Computed values

## Hf4Mn (space group Ibam)
PET-OMat-S (machine-learned potential) results
volume: 21 Å³ per atom

## InAlAs2 (space group P3m1), -2% biaxial strain in the (11-20) plane
DFT-HSE06 results
computed minimum direct energy gap: 1.509 eV
energy relative to the unstrained structure: 8.646 meV/atom
average in-plane stress (tensile positive): -2.699 GPa

## CdP2 (space group Pna21), at 1 GPa
DFT-HSE06 results
computed energy gap: 2.1 eV
experiment: CdP2 (phase not stated) at ambient pressure: band gap = 2.02 eV

## NbMnRhAl (space group F-43m)
DFT-PBEsol results
remark: without LO-TO splitting
top zone-centre optical mode: 314 cm⁻¹